DFT results

monoclinic AsAu<sub>4</sub>K<sub>2</sub>P (C2), ordered C2 structure by DFT-r2SCAN (remark: doubtful: it includes the strain energy of another functional's geometry) -> relative energy vs. I-4 ordering 4.002 meV per atom
Ag2InAsS4 (Aem2) by DFT-r2SCAN (remark: doubtful: the cells may differ in a second way, such as a distortion that only some of them made, so their differences needn't come from the stated change) -> relative energy vs. I-4 ordering -50.60 meV per atom
orthorhombic CaMgP<sub>4</sub>Pb<sub>2</sub> (Ama2) by rSCAN (remark: doubtful: it includes the strain energy of another functional's geometry) -> relative energy vs. I-4 ordering 53.28 meV per atom
KLaZrSnO6 (P-42c) by DFT-PBEsol -> relative energy vs. I-4 ordering 8.742 meV per atom
Zn4SeSTe2 (Fmm2, No. 42) by DFT-PBEsol -> relative energy vs. I-4 ordering 17.29 meV per atom
triclinic Cd<sub>2</sub>GeP<sub>4</sub>Sn (P1) by HSEsol (remark: doubtful: it includes the strain energy of another functional's geometry) -> relative energy vs. I-4 ordering 59.51 meV per atom
orthorhombic As<sub>4</sub>HgMgSi<sub>2</sub> (Fmm2) by DFT-PBEsol -> relative energy vs. I-4 ordering 82.03 meV per atom
Hg2MgZnSe4 (Aem2) by DFT-HSE06 -> relative energy vs. I-4 ordering -0.393 meV per atom
Cu2InBSe4 (Aem2, orthorhombic) by revTPSS (remark: doubtful: it includes the strain energy of another functional's geometry) -> relative energy vs. I-4 ordering 28.69 meV per atom
orthorhombic BInLi<sub>2</sub>S<sub>4</sub> (Aem2) by SCAN+rVV10 (remark: doubtful: it includes the strain energy of another functional's geometry) -> relative energy vs. I-4 ordering 34.96 meV per atom
orthorhombic HgSb<sub>4</sub>Sn<sub>2</sub>Zn (Ama2) by DFT-r2SCAN -> relative energy vs. I-4 ordering 25.86 meV per atom
orthorhombic AgIn<sub>2</sub>LiTe<sub>4</sub> (Fmm2) by DFT-r2SCAN (remark: doubtful: it includes the strain energy of another functional's geometry) -> relative energy vs. I-4 ordering 8.298 meV per atom
orthorhombic Cu<sub>2</sub>GeTe<sub>4</sub>Zn (Fmm2) by HSE12s (remark: doubtful: it includes the strain energy of another functional's geometry) -> relative energy vs. I-4 ordering 4.242 meV per atom
orthorhombic Cd<sub>4</sub>Po<sub>2</sub>SSe (Ama2) by DFT-r2SCAN -> relative energy vs. I-4 ordering 11.70 meV per atom
orthorhombic HgMgSe<sub>4</sub>Zn<sub>2</sub> (Aem2) by HSE03 (remark: doubtful: it includes the strain energy of another functional's geometry) -> relative energy vs. I-4 ordering 0.600 meV per atom
orthorhombic C<sub>4</sub>Ge<sub>2</sub>SiSn (Aem2) by PBEsol+D3 (remark: doubtful: it includes the strain energy of another functional's geometry) -> relative energy vs. I-4 ordering 5.409 meV per atom
orthorhombic BeMgP<sub>4</sub>PbSn (Ama2) by DFT-PBEsol -> relative energy vs. I-4 ordering 24.99 meV per atom
orthorhombic CdHgS<sub>4</sub>Zn<sub>2</sub> (Ama2) by DFT (LDA) (remark: doubtful: it includes the strain energy of another functional's geometry) -> relative energy vs. I-4 ordering 16.28 meV per atom
orthorhombic As<sub>4</sub>CdMgSi<sub>2</sub> (Aem2) by PBEsol+D3(BJ) (remark: doubtful: it includes the strain energy of another functional's geometry) -> relative energy vs. I-4 ordering 49.15 meV per atom
orthorhombic Ag<sub>2</sub>BeGeSe<sub>4</sub> (Aem2) by DFT-r2SCAN -> relative energy vs. I-4 ordering 84.15 meV per atom
orthorhombic As<sub>4</sub>Cd<sub>2</sub>SiSn (Fmm2) by vdW-DF3-opt2 (remark: doubtful: it includes the strain energy of another functional's geometry) -> relative energy vs. I-4 ordering 40.61 meV per atom
orthorhombic GaLi<sub>2</sub>Se<sub>4</sub>Tl (Aem2) by OFR2 (remark: doubtful: it includes the strain energy of another functional's geometry) -> relative energy vs. I-4 ordering 29.54 meV per atom
tetragonal Al<sub>2</sub>MgSe<sub>4</sub> (I-42m) by MS-PBEl (remark: doubtful: it includes the strain energy of another functional's geometry) -> relative energy vs. I-4 ordering 21.67 meV per atom
orthorhombic GeLi<sub>2</sub>S<sub>4</sub>Zn (Ama2) by TPSSh (remark: doubtful: it includes the strain energy of another functional's geometry) -> relative energy vs. I-4 ordering 14.02 meV per atom